DFT results

[DFT (PBEsol)] AlTaO4 [Cmmm]: hole effective mass (harmonic mean over directions) = 1.569 m₀
[GFN1-xTB (tight binding)] GeSi2 [P-3m1]: hole effective mass (harmonic mean over directions) = 0.230 m₀
[GFN1-xTB (tight binding)] AlB5N3P3 [Cm] (remark: doubtful): hole effective mass (harmonic mean over directions) = 0.495 m₀
[DFT (PBEsol)] WSnAg2O6 [R-3]: hole effective mass (harmonic mean over directions) = 1.967 m₀
[DFT (PBE)] BNT (NaBiTi2O6) [P4mm] (remark: doubtful): hole effective mass (harmonic mean over directions) = 1.546 m₀
[PBEsol+D3] Al4AsSb3 [Amm2]: hole effective mass (harmonic mean over directions) = 0.186 m₀
[DFT (r2SCAN)] cubic perovskite yttrium monoaluminate, under 2.5 GPa: hole effective mass (harmonic mean over directions) = 0.752 m₀
[DFT (LDA)] W4S3Se5 [P3m1], +2% equibiaxial strain in (0001), other strain components zero: hole effective mass (harmonic mean over directions) = 0.726 m₀
[DFT (r2SCAN)] w-aluminium nitride, uniaxially strained by +1.6% along [0001], zero transverse strain: hole effective mass (harmonic mean over directions) = 0.743 m₀, elastic strain energy = 3.029 meV/atom, σ (uniaxial, tension positive) = 6.195 GPa
[LAK] FeLa2NaO6 [R-3], +2% equibiaxial strain in (11-20), other strain components zero (remark: doubtful): hole effective mass (harmonic mean over directions) = 3.217 m₀
[TPSS] AgNaBr2 [P3m1]: hole effective mass (harmonic mean over directions) = 1.092 m₀
[DFT (PBEsol)] GaInY2O6 [P-6m2], -2% [1-100] uniaxial strain: hole effective mass (harmonic mean over directions) = 1.188 m₀, elastic strain energy = 2.656 meV/atom, σ (uniaxial, tension positive) = -3.087 GPa
[rSCAN] CSi2O6 [C222] (remark: doubtful): hole effective mass (harmonic mean over directions) = 2.413 m₀
[DFT (PBEsol)] CaH12O6I2 [P321] (remark: doubtful): hole effective mass (harmonic mean over directions) = 0.896 m₀
[PBEsol+D3(BJ)] Be4SeS3 [P-43m]: hole effective mass (harmonic mean over directions) = 0.415 m₀
[DFT (PBEsol)] lead hafnium oxide (PbHfO3) [Amm2], +2.4% equibiaxial strain in (100), other strain components zero: hole effective mass (harmonic mean over directions) = 0.613 m₀, elastic strain energy = 15.29 meV/atom, average in-plane stress (tensile positive) = 6.992 GPa
[DFT (r2SCAN)] HgCd7Se8 [P3m1]: hole effective mass (harmonic mean over directions) = 0.257 m₀
[DFT (PBEsol)] Al4P3Sb [Cm], [010]–[001] shear strain: +3.6%: hole effective mass (harmonic mean over directions) = 0.281 m₀, elastic strain energy = 3.950 meV/atom, shear stress = 1.568 GPa
[DFT (PBEsol)] InScN2 [R-3m]: hole effective mass (harmonic mean over directions) = 0.405 m₀, Hill-averaged shear modulus GH = 110.4 GPa, VRH Young's modulus = 278.8 GPa, elastic stiffness c11 = 385.9 GPa, elastic stiffness c12 = 114.0 GPa
[DFT (LDA)] MoSeTe [P63mc], under 4 GPa: hole effective mass (harmonic mean over directions) = 0.996 m₀
[DFT (r2SCAN)] Hf2BiKO6 [Pmm2], +1.5% [010] uniaxial strain (remark: doubtful): hole effective mass (harmonic mean over directions) = 1.734 m₀
[revPBE] AlGa2InO6 [Cm] (remark: doubtful): hole effective mass (harmonic mean over directions) = 4.400 m₀
[DFT (PBEsol)] GaIn3Sc3N7 [R3m], +0.75% equibiaxial strain in (0001): hole effective mass (harmonic mean over directions) = 0.467 m₀, elastic strain energy = 1.666 meV/atom, average in-plane stress (tensile positive) = 3.264 GPa
[DFT (PBEsol)] MoHfLi2O6 [R3]: hole effective mass (harmonic mean over directions) = 1.915 m₀